DFT results

r2SCAN gives Ti on B's site in cubic BAs (F-43m) (charge -1, 2 unpaired electrons, Ti relaxed off the site, like an interstitial beside a vacancy) an on-site IFC of Ti (softest axis) of 16.8 eV/Å², a middle eigenvalue of the on-site force-constant matrix of Ti of 20.5 eV/Å² and an on-site force constant of Ti along the stiffest direction of 20.5 eV/Å².